With HSE06 + SOC, we obtain for hole transport in RhYTe (F4̄3m) a S at carrier concentration 1e+18 cm⁻³ and T = 600 K of 471 μV/K, a S at carrier concentration 1e+19 cm⁻³ and T = 600 K of 279 μV/K and a S at carrier concentration 1e+20 cm⁻³ and T = 600 K of 124 μV/K.
With r²SCAN, we obtain for NdRbP₄O₁₂ (C2/c) a single-axis rms displacement u_rms (Rb, 0 K) of 0.058 Å, a single-axis rms displacement u_rms (Nd, 0 K) of 0.033 Å, a single-axis rms displacement u_rms (P, 0 K) of 0.042 Å and a single-axis rms displacement u_rms (O, 0 K) of 0.061 Å.
With r2SCAN+rVV10 and r2SCAN, we obtain for SnPF₇ (P1) (remark: signs depend on the cell's orientation) a piezoelectric modulus d11 of -33.9 pC/N, a piezoelectric modulus d12 of 2.8 pC/N, a piezoelectric modulus d13 of 3.4 pC/N, a piezoelectric modulus d14 of 3.6 pC/N, a piezoelectric modulus d15 of 24.8 pC/N and a piezoelectric modulus d16 of -21.5 pC/N.
With HSE06 + SOC, we obtain for n-type carriers in VAgCaO₄ (Pnma) a max. power factor/τ (T = 300 K) of 8.4 ×10¹⁰ W/(m K² s), a max. power factor/τ (T = 600 K) of 17 ×10¹⁰ W/(m K² s) and a max. power factor/τ (T = 900 K) of 22 ×10¹⁰ W/(m K² s).